Simulation summary

tetragonal MgPd$_{2}$Y in P4/mmm, Ag$_{\mathrm{Mg}}$ defect, substituted fraction x = 1/8 by r2SCAN meta-GGA → DOS within ~0.4 eV of E$_{F}$ 0.383 states/eV per atom
Nb2CN in P-6m2, neutral C-on-N antisite, 32-atom cell by PBEsol+D3(BJ)-ATM → DOS within ~0.4 eV of E$_{F}$ 0.401 states/eV per atom
hexagonal Ge$_{3}$Sc$_{5}$ in P6$_{3}$/mcm by vdW-DF3-opt1 → DOS within ~0.4 eV of E$_{F}$ 0.683 states/eV per atom
trigonal Mo$_{2}$S$_{8}$TiW in P3m1, Nb$_{\mathrm{Mo}}$ defect (site 1 of 2), substituted fraction x = 1/6 by HISS → DOS within ~0.4 eV of E$_{F}$ 0.103 states/eV per atom